Simulation summary

At the r2SCAN meta-GGA level, ordered In$_{0.25}$Al$_{0.75}$P in P6$_3$mc, hexagonal shows a formation enthalpy of -0.64 eV/atom. According to r2SCAN meta-GGA, Ba$_3$SrGa$_2$Sb$_2$O$_{12}$ in R3m, rhombohedral has a formation enthalpy of -2.40 eV/atom. At the r2SCAN meta-GGA level, LaDy$_5$Al$_6$O$_{18}$ in Pmc2$_1$, orthorhombic shows a formation enthalpy of -3.65 eV/atom. At the r²SCAN+rVV10 level, Li$_3$TaTe$_4$ in I$\bar{4}$2m, tetragonal shows a formation enthalpy of -0.70 eV/atom. According to r²SCAN+rVV10, CsY$_{16}$Ni$_{14}$Bi$_{14}$Te$_4$ in Pm, monoclinic has a formation enthalpy of -0.88 eV/atom. At the r2SCAN meta-GGA level, Ga$_4$Sb$_2$O$_9$ in Pbam, orthorhombic shows a formation enthalpy of -1.86 eV/atom. According to r2SCAN meta-GGA, Ni5Ga3B2 in P4/mbm has a formation enthalpy of -0.21 eV/atom. At the r2SCAN meta-GGA level, MgIr$_3$Ge$_2$ in Pnma, orthorhombic shows a formation enthalpy of -0.32 eV/atom. At the r2SCAN meta-GGA level, Hf$_4$Ta$_3$Hg$_2$B$_{12}$ in P$\bar{3}$m1, trigonal shows a formation enthalpy of -0.78 eV/atom. According to r2SCAN meta-GGA, Ti3Sn2O8 in R-3m has a formation enthalpy of -2.67 eV/atom. At the r2SCAN meta-GGA level, TaCu$_7$P$_4$ in P$\bar{4}$3m, cubic shows a formation enthalpy of -0.22 eV/atom. According to r2SCAN meta-GGA, Co$_2$TaTe$_2$ in P2$_1$/m, monoclinic has a formation enthalpy of -0.24 eV/atom.